First-principles data

According to hybrid DFT (HSE06), a Mo monovacancy in hexagonal MoN$_{2}$ (space group P6$_{3}$/mmc) has a transition level above valence band (0/-1) of 0.36 eV, a transition level below conduction band (0/-1) of 1.22 eV, a transition level above valence band (-1/-2) of 0.68 eV, a transition level below conduction band (-1/-2) of 0.90 eV, a transition level above valence band (-2/-3) of 1.02 eV and a transition level below conduction band (-2/-3) of 0.56 eV.